H4PdO2I2 (space group No. 53), at 2.5 GPa; GW (G0W0@r2SCAN); onset energy of strong light absorption (abs. coeff. 10/μm) 1.881 eV; reflectance at 589 nm 30.03 %; refractive index at a wavelength of 589 nm 2.972; imaginary part of the refractive index at 589 nm 1.102; refractive index at a wavelength of 193 nm 2.252; imaginary part of the refractive index at 193 nm 0.329
Li8Se3SO16 (space group P2); DSH; onset energy of strong light absorption (abs. coeff. 10/μm) 9.361 eV; reflectance at 589 nm 4.329 %; refractive index at a wavelength of 589 nm 1.526; imaginary part of the refractive index at 589 nm 0.000; refractive index at a wavelength of 193 nm 1.614; imaginary part of the refractive index at 193 nm 0.000